Computed values

rhombohedral rhodium oxide Rh<sub>2</sub>O<sub>3</sub> (#167), +1% (0001) biaxial strain by r²SCAN+D3(BJ) (remark: without LO-TO splitting) => highest optical phonon frequency at Γ 625 cm-1